DFT results

Q: What does HSE06 give for the (100) surface of MgZn2SSe2 [I-4m2] (6.0 Å film)?
A: The computed smallest direct gap is 3.157 eV.

Q: What does HSE06+D3 give for HfZrS3Se [C2/m, #12]?
A: The computed smallest direct gap is 1.576 eV.

Q: What does HSE06+D3 give for LaHBr2 [P63/mmc]?
A: The computed smallest direct gap is 5.028 eV.

Task: estimate the LDA result for PtGeS [Pca2_1, #29].
Answer: computed smallest direct gap 1.359 eV